Simulation summary

the (112) Ni$_2$La$_3$B$_2$N$_3$ surface (No. 139) (spin polarization neglected) was studied in DFT (r2SCAN), where its surface energy equals 0.98 J/m².
the (010) AlMg$_2$SbN$_4$ surface (No. 31) was studied in DFT (r2SCAN), where its surface energy equals 1.36 J/m².